crystal	symmetry	system	method	result	experimental value
C54 titanium digermanide(100)	-	5.0 Å thick film	DFT-PBEsol	surface energy 1.65 J/m²	-
BaZrTe6	Amm2	sheet, 2 layers	PBE+D3(BJ)	mean distance to the nearest neighbour 3.093 Å; height between the outermost atoms 22.70 Å; mean spacing of the layers 13.06 Å	-
galena (PbS)	Fm-3m	(001) surface, 11.8 Å film	WC	electron affinity 3.18 eV	PbS (Fm-3m): electron affinity 4.6 eV (300 K)
Ni5Pt4Fe3	P2/m	neutral Pt vacancy, 24-atom simulation cell	BLYP	density of states within about 0.4 eV of the Fermi level 0.883 states/eV per atom; spin polarisation near the Fermi level -51.69 %; net spin moment of the cell 27.47 μB; largest spin moment on one atom 3.114 μB	-
AuScGe	P63mc	neutral Ge-on-Au antisite, relative to the pure elements, supercell of 36 atoms	PET-OMAD-S (machine-learned potential)	formation energy 1.63 eV	-
Nb2CN	R-3m	-	PET-OMat-S (machine-learned potential)	formation energy -0.78 eV per atom	-
Pb6S3SeTe2(110)	P2/m	11.5 Å thick film	DFT-PBE	ionization potential 4.66 eV	-
ordered Hf0.5Ti0.5Si(010)	P21/m	3.7 Å thick film	DFT-PBE	work function 4.16 eV	-